First-principles data

Task: estimate the PBEsol+DMFT result for Co5 Ti1 [Cm, #8].
Answer: calculated electronic band gap 0.00 eV

Task: estimate the DFT-LDA result for HfZrO4 [I41/a].
Answer: calculated electronic band gap 4.21 eV